When CrSn2TaO8 (Immm) is calculated with MACE-MPA-0 (machine-learned potential), the shear modulus (Hill average) is 94.55 GPa, the Young's modulus (Hill average) is 244.1 GPa, the Poisson's ratio (Hill average) is 0.291, the longitudinal speed of sound in a polycrystal is 6.794 km/s, the transverse speed of sound in a polycrystal is 3.689 km/s and the elastic Debye temperature is 536.5 K. We ran r2SCAN meta-GGA on PdCs2Te2 (Immm) and found that its energy of formation is -0.98 eV/atom. We ran GW (G0W0 from PBE) on cinnabar (HgS) (P3221) and found that its calculated band gap is 2.25 eV. Measurements on HgS (P3221) find a band gap of 2.0 eV (α (cinnabar, hexagonal)). We ran OFR2 on GaPdRhMn (F-43m) and found that its energy of formation is -0.50 eV/atom. We ran r2SCAN meta-GGA on 9R-BaGeO3 and found that its elastic Debye temperature is 475.4 K. When AlAu6 (R-3) (at 10 GPa) is calculated with r2SCAN meta-GGA, the reflectance at 589 nm is 77.88 %, the extinction coefficient at 589 nm is 3.559, the refractive index at 193 nm is 1.698 and the extinction coefficient at 193 nm is 1.452. We ran HSE06 hybrid DFT on Hf5ZrMnMg5 (Imm2) and found that its calculated band gap is 0.00 eV. We ran r2SCAN meta-GGA on ordered Cd0.75Hg0.25S (Amm2) (-1.5% biaxial strain in the (010) plane) and found that its mean electron mass is 0.14 m_e. We ran HSE06 hybrid DFT on AlNi6Fe5 (Immm) (-0.75% uniaxial strain along [001]) and found that its net moment is 1.57 μB/atom. We ran MACE-MPA-0 (machine-learned potential) on Tl6YLu (P4/mmm) (+4.5% shear strain between [100] and [001]) and found that its energy relative to the unstrained cell is 4.297 meV/atom and its shear stress is 1.146 GPa. When Mg6SeS2Te3 (P31m) (-0.5% biaxial strain in the (0001) plane) is calculated with GGA-PBEsol, the mean electron mass is 0.22 m_e. When Al4BAs5 (I-4m2) is calculated with GGA-PBEsol, the volume is 20.9 Å³/atom. We ran r2SCAN meta-GGA on Pb3S2Br2 (C2/m) and found that its hole mass (harmonic mean over directions) is 0.396 m_e. When ordered Hg0.5Mg0.5Se (Pmmn) is calculated with DFT-LDA (remark: doubtful), the refractive index at 589 nm is 3.124 and the extinction coefficient at 589 nm is 1.841. When ordered W0.25Mo0.75Se0.75Te1.25 (P3m1) is calculated with r2SCAN+rVV10 (remark: doubtful: the gap is so narrow that the bands may be inverted), the mean electron mass is 0.61 m_e. When a nanosheet of ordered Hf0.25Zr0.25Ti0.5Se2 (+1% uniaxial strain in its plane, at right angles to a shortest lattice vector) is calculated with MS2, the electron affinity is 5.32 eV. When TiMg2SiN4 (Pmn2_1) (+1.5% biaxial strain in the (001) plane) is calculated with HSE06 hybrid DFT, the volume is 11.6 Å³/atom. When SiGe11 (C222) is calculated with r2SCAN meta-GGA, the mean electron mass is 0.12 m_e. When PbC2O4 (C2/c) (+0.8% biaxial strain in the (010) plane) is calculated with vdW-DF2 (remark: doubtful), the mean electron mass is 2.92 m_e. We ran GGA-PBEsol on CsCrO2 (Fd-3m) and found that its density of states within about 0.2 eV of the Fermi level is 0.465 states/eV per atom, its spin polarisation near the Fermi level is 99.97 %, its elastic constant C11 is 79.53 GPa, its elastic constant C12 is 86.07 GPa, its elastic constant C44 is 30.05 GPa and its largest spin moment on one atom is 2.338 μB. When RuZr6C (P-1) is calculated with GGA-PBEsol (remark: without LO-TO splitting), the top optical phonon is 634 cm-1. When Al6NiRhCo4 (Imm2) (+0.5% uniaxial strain along [001]) is calculated with HSE06 hybrid DFT, the calculated band gap is 0.00 eV. We ran PET-OMAD-S (machine-learned potential) on LuYAl6 (P4/mmm) and found that its volume is 18.5 Å³/atom. When HgMnTe2 (P3m1) is calculated with PET-OMat-S (machine-learned potential) (remark: not the ground state), the lowest optical phonon at the zone centre (negative if imaginary) is 26.32 cm⁻¹.